InAsO3 (Pnma); r2SCAN meta-GGA; average volume per atom 13 A^3/atom